NiAsO3 (space group P-31m) was studied in r2SCAN+U, where its largest atomic moment equals 1.70 μB, its magnetisation equals 0.00 T and its lead of parallel spins over the best other order equals -11 meV per magnetic atom.